Formula  Symmetry  System  Method  Remark  Result
NbNiV2Si4  #25  -  DFT-r2SCAN  -  density of states within about 0.2 eV of the Fermi level 0.423 states/eV per atom
elemental silver (Ag)  -  -  DFT-PBEsol  doubtful  mean distance to the nearest neighbour 2.867 Å; mean distance from the Ag site to its 12 nearest neighbours 2.867 Å
Mo3CrN4  C2/m  -  DFT-r2SCAN  -  theoretical band gap 0.00 eV
Zn2SSe  #156  -0.8% isotropic strain within the (0001) plane  DFT (LDA)  -  hole mass (harmonic mean over directions) 0.333 m_e
Sr2ZnReO6  #225  -  DFT-r2SCAN  -  net magnetic moment 0.10 μB per atom
Mg2GaAl3O8  #8  +1.5% [010] uniaxial strain  DFT-PBEsol  -  mean electron effective mass 0.33 electron masses
CdCl2  -  sheet, +2% uniaxial strain in its plane, at right angles to a shortest lattice vector  DFT (LDA)  -  ionization potential 8.14 eV
Si2GeN4  #11  strained +3.6% in shear between [100] and [010]  DFT-PBE  -  mean distance to the nearest neighbour 1.757 Å; shortest distance from N to its first shell of neighbours 1.741 Å; longest distance from N to its first shell of neighbours 1.866 Å
TiRuNiAl  P4mm  -  PET-OMat-S (machine-learned potential)  -  lowest optical phonon at the zone centre (negative if imaginary) 164.9 cm⁻¹
Ti3TaCo12  #166  -1.2% isotropic strain within the (0001) plane  MACE-MPA-0 (machine-learned potential)  -  energy relative to the unstrained cell 4.607 meV/atom; mean in-plane stress, positive in tension -5.314 GPa
tetra-auricupride (AuCu)  -  -0.5% isotropic strain within the (001) plane  DFT (LDA)  -  density of states within about 0.2 eV of the Fermi level 0.253 states/eV per atom; mean in-plane stress, positive in tension -0.900 GPa
Ga3As3H2  -  sheet, on the lattice of Ga3P3H2  DFT-PBEsol  -  mean electron effective mass 0.31 electron masses
WReS4  #11  P = 2 GPa  r2SCAN+D3(BJ)  -  volume 17.6 Å³ per atom
CrS2  Fd-3m  -3% biaxial strain in the (001) plane  PET-OMat-S (machine-learned potential)  -  energy relative to the unstrained cell 7.846 meV/atom; mean in-plane stress, positive in tension -2.600 GPa
Zr3Mn3Sn2  #187  in the unit cell of Ti3Mn3Sn2  revTPSS  -  theoretical band gap 0.00 eV
CoNiCu  #107  +2% isotropic strain within the (100) plane  DFT-PBEsol  -  lattice constant c 10.79 Å; density 9.118 g/cm³; mean distance to the nearest neighbour 2.431 Å; shortest distance from Co to its first shell of neighbours 2.429 Å; longest distance from Co to its first shell of neighbours 2.554 Å; strain normal to the (100) plane -1.248 %
CuAlI3Br  #8  P = 1.5 GPa  HSE03  -  theoretical smallest direct gap 1.619 eV
GdCuSb2  P4/nmm  -0.5% biaxial strain in the (100) plane  DFT-PBE  -  net magnetic moment 1.72 μB per atom
Zn5S4Se  #119  +2.4% isotropic strain within the (001) plane  PET-OMat-S (machine-learned potential)  -  energy relative to the unstrained cell 6.178 meV/atom; mean in-plane stress, positive in tension 1.925 GPa
FePtNi  P3m1  -  EAM (force field)  without LO-TO splitting  highest zone-center phonon frequency 275 cm⁻¹
YLuAl2O6  #164  -  DFT-PBEsol  without LO-TO splitting  highest zone-center phonon frequency 839 cm⁻¹
H2HgGeO4  #26  -  DFT-PBEsol  -  volume 9.7 Å³ per atom
Ni3Ag3Sn2  #6  -  DFT-PBEsol  -  formation energy -0.01 eV per atom
wurtzite indium(III) antimonide  #186  +1% isotropic strain within the (0001) plane  AM05  -  lowest optical phonon at the zone centre (negative if imaginary) 32.28 cm⁻¹